Calculations on a Zn atom (bonded to 5 O; 3.04 Å from the defect) at interstitial H (charge -1; as H on metal; nearest metals Ga at 1.6 Å, Zn at 1.7 Å, In at 2.9 Å, Zn at 3.0 Å and Zn at 3.5 Å) in glassy InGaZnO$_4$ with HSE06 on r2SCAN geometries (remark: such values missed their lab check; a learned potential made the glass; usually not the lowest form at this charge; includes a lasting rearrangement of the glass) yield a quadrupole coupling C_Q of ⁶⁷Zn of 20.4 MHz.